First-principles data

compound	symmetry	theory	remark	E_f [eV/atom]
AgSbHf2O6	R3	optB88-vdW	doubtful: it relaxed to a cell whose proportions differ from the given one's by over 8%	-2.6
TiMoN2	#123	PET-OMAD-S (machine-learned potential)	-	-1.1